Calculated properties

Crystal	Symmetry	Case	Theory	Remark	Result
one additional O atom incorporated in an amorphous W50Si20N30 matrix	-	mean over cells, no tunneling	r2SCAN + harmonic transition-state theory	not checked against measurements; an unconverged hop may be higher; for H in metallic glasses such barriers are mostly above the measured ones; a learned potential made the glass; may be off by several orders of magnitude	log10 of the diffusivity in m²/s (25 °C) -50.3; log10 of the diffusivity in m²/s (100 °C) -41.5; log10 of the diffusivity in m²/s (400 °C) -25.9
amorphous Ga-Zn oxide (Ga:Zn = 2:1)	-	O atom (bonded to 1 Ga and 2 Zn; 2.84 Å from the defect) at an O vacancy (charge +2; the missing O was bonded to 2 Ga and 1 Zn; nearest metals Zn at 2.2 Å, Ga at 2.9 Å, Ga at 3.4 Å, Ga at 3.4 Å and Zn at 3.4 Å)	r2SCAN	such values missed their lab check; a learned potential made the glass; includes a lasting rearrangement of the glass	quadrupole coupling C_Q of ¹⁷O 4.59 MHz; field-gradient asymmetry η 0.39
a-GaZnO (Ga:Zn = 5:1)	-	O atom (bonded to 3 Ga; 3.11 Å from the defect) at an O vacancy holding two H (charge 0; as two H on metals; the missing O was bonded to 2 Ga and 1 Zn; nearest metals Ga at 1.7 Å, Ga at 1.9 Å, Zn at 2.0 Å, Ga at 3.0 Å and Ga at 3.2 Å)	HSE06 on r2SCAN geometries	such values missed their lab check; a learned potential made the glass	quadrupole coupling C_Q of ¹⁷O 4.38 MHz
the reaction Rh(CH2CHCH2)(CO)2* → Rh(CH2CHCH)(CO)2* + H* on Rh(211) precovered with 1.9 CH2CHCH2 per nm²	-	1.07 nm² cell	RPBE//rev-vdW-DF2	the layer rearranges into a higher form than its reference, and a lower one may exist	activation barrier from the adsorbed reactant 0.42 eV
Ga vacancy near the Al2O3/In0.5Ga0.5As(001) (As-terminated) interface	-	2.4 Å into the In0.5Ga0.5As from interface 2, the lower As-terminated (001) face of In0.5Ga0.5As against Al2O3, at a site bonded to 4 As	HSE06	one site in one model; one charge is only metastable; not converged with the cell's size; this method missed its lab check; includes rebonding	vertical level above valence band of In0.5Ga0.5As (charge -2 to -3) 1.32 eV; relaxation energy after the vertical transition (charge -2 to -3) 0.57 eV; vertical level above valence band of In0.5Ga0.5As (charge -3 to -2) 0.10 eV; relaxation energy after the vertical transition (charge -3 to -2) 0.64 eV; mass-weighted displacement ΔQ between the charge states (-2/-3) 17.0 amu^½ Å
CHNH2 adsorbed on Al/Cu-terminated η2-CuAl(001) (axes b < c < a)	-	-	rev-vdW-DF2	-	shortest bond from adsorbate C to surface Al 2.04 Å; shortest bond from adsorbate N to surface Al 2.07 Å; C-H bond length within the adsorbate 1.11 Å; C-N bond length within the adsorbate 1.53 Å; N-H bond length within the adsorbate 1.03 Å
aqueous cleavage of the Si-Ge bond of SiH-Ge at a corner of a ten-atom cage cut from silicon and capped with H, as on a (111) face, with Si elsewhere (a cluster model of SiGe) by HF	-	3 further explicit waters, etchant at 1 mol/L, an alternative to the lowest path found, direct path with no adduct	ωB97M-V/SMD//B3LYP-D4	this method missed its lab check; ωB97M-V's barriers for Ge and SiGe are far above those from measured etch rates	Gibbs energy barrier at 25 °C (largest rise from the reactants or any minimum reached first) 114.4 kJ/mol
Bi at the coincidence interface of Cu(111) with Ta-terminated rock-salt TaN(111)	-	one solute atom per 0.72 nm², matched at 13:9 surface cells, rotated by 13.9°, TaN strained by -2.3% and -2.3%	PBEsol	not checked against measurements; an idealized interface, with no sites tried inside the TaN; the partner has distorted	segregation energy from a substitutional site in bulk Cu (negative if bound) (most stable site) -0.43 eV
a-GaZnO (Ga:Zn = 1:1)	-	O atom (bonded to 2 Ga and 1 Zn; 3.18 Å from the defect) at an O vacancy (charge 0; the missing O was bonded to 1 Ga and 3 Zn; nearest metals Zn at 1.5 Å, Zn at 1.6 Å, Zn at 1.9 Å, Ga at 1.9 Å and Zn at 3.7 Å)	r2SCAN	not checked against measurements; a learned potential made the glass; with the core hole its sign may differ	initial-state O 1s binding-energy shift (relative to its element's mean in the defect-free film) 0.05 eV; initial-state O 1s binding-energy shift (relative to the same atom without the defect) 0.07 eV
NH2/NH3 (3:1) on AlN(0001), one ligand per top Al atom	-	recoil ejection of Al(NH3) from the surface, kick along the outward normal to the group Al(NH3) as a whole, which has 3 Al-N bonds to the surface and whose Al lies 2.54 Å below the highest atom, 1.00 nm² cell at 0 K, one trajectory after a recoil of 23.66 eV	r2SCAN molecular dynamics	-	gain in potential energy (at 44.68 fs) 12.28 eV; gain in potential energy (at 52.27 fs) 11.94 eV; gain in potential energy (at 60.22 fs) 12.16 eV; gain in potential energy (at 88.57 fs) 14.68 eV; gain in potential energy (at 105.07 fs) 14.38 eV
zb-Al0.75Sc0.25N:Zn,Hf with Zn on 8.33% and Hf on 8.33% of cation sites	-	stress-free, one quasi-random Al28Sc12Hf4Zn4N48 cell	HSE06 on r2SCAN+rVV10 geometries	not checked against measurements	highest filled level relative to the wurtzite phase's (aligned at the anions) 0.01 eV; lowest empty level relative to the wurtzite phase's (aligned at the anions) -0.30 eV
HI adsorbed on Si-terminated tetragonal WSi2(112) precovered with 4.8 Cl per nm²	-	1.24 nm² cell	rev-vdW-DF2	-	I-H bond length within the adsorbate 1.64 Å
diamond cubic Si	Fd-3m	Au(Si)–S(Si) complex, charge 0, spin 1/2, about Cs symmetry, nucleus: Si with 4 Si at 2.36 to 2.37 Å, 3.8 Å from the atom with the most spin, mean of 2 alike	PBEsol on HSE06 geometries	-	net spin on the atom (in its Voronoi cell) 0.041 electrons
TaN	P-6m2	decohesion at a (10-10) layer of boron atoms substituting for nitrogen, WC-type structure, 2.95 B per nm² or 1 per 4 primitive cells of the plane, neutral cell, cut between atomic planes 1.70 Å apart, with N outermost on one side and Ta on the other, with B on the relaxed surface after cleaving, on the side cut with Ta outermost	r2SCAN	r2SCAN probably overstates the clean faces' magnetism	Bader charge of B -1.32 e; shortest B-Ta distance 2.176 Å; height of B above the outermost host atom 0.26 Å
gas-phase proton-transfer reaction W(NH2)3Cl2 + NH3 → W(NH2)4Cl + HCl	-	-	PW6B95-D3(BJ)//ωB97X-D3(BJ)	the same calculation in ωB97M-V missed its lab check on transition metals' reaction enthalpies; strong spin-orbit coupling is left out	reaction enthalpy at 298 K 57.6 kJ/mol
bare TiO2 anatase (101) surface	-	F atom (bonded to Si, and to Ti of the surface; one of 2 alike) of intact adsorbed SiF4, coverage 0.86 per nm²	PBEsol ΔSCF on r2SCAN+rVV10 geometries	not checked against measurements; at best metastable, as a reacted form is lower	core-level F 1s binding-energy shift (relative to F bonded to Si in gaseous SiF4) -3.27 eV